DFT results

compound; symmetry; method; calculated band gap [eV]
SrTiO2(TeO3); P-1; r²SCAN; 3.53
rhombohedral Zn₇Fe₂O₁₀ (zinc iron oxide); No. 160; r2SCANh; 2.57
monoclinic MnCa₂AsO₆; No. 9; HSE06; 2.46
tetragonal boron phosphate (BPO₄); No. 84; HSE06; 8.73